| formula | space group | functional | intensity reflection coefficient at 450 nm [%] | intensity reflection coefficient at 550 nm [%] | intensity reflection coefficient at 633 nm [%] | intensity reflection coefficient at 650 nm [%] |
|---|---|---|---|---|---|---|
| YMgZnIn | F-43m | r²SCAN | 64 | 60 | 54 | 53 |
| potarite (PdHg) | No. 123 | r²SCAN | 51 | 50 | 51 | 53 |
| La2Au4Al3 | No. 64 | r²SCAN | 57 | 62 | 66 | 66 |
| Nd2Te5 | Cmcm | r2SCAN+rVV10 | 34 | 25 | 52 | 55 |
| YZrNi4Ga2 | No. 187 | r²SCAN | 48 | 48 | 49 | 51 |
| Pd3In | No. 59 | r²SCAN | 54 | 59 | 62 | 63 |
| ScCo2Ga3 | P6/mmm | r²SCAN | 42 | 43 | 52 | 52 |
| LaRh6GeSb3 | P-6m2 | r²SCAN | 50 | 53 | 52 | 51 |
| Ca3In2Ga | No. 164 | r²SCAN | 56 | 59 | 71 | 70 |
| Ba2AgIn4Ga3 | P-4m2 | r²SCAN | 60 | 58 | 61 | 62 |
| Y5Pd2Te2 | No. 64 | r2SCAN+rVV10 | 32 | 30 | 46 | 47 |
| La2RhPtGe4 | No. 38 | r²SCAN | 42 | 46 | 47 | 49 |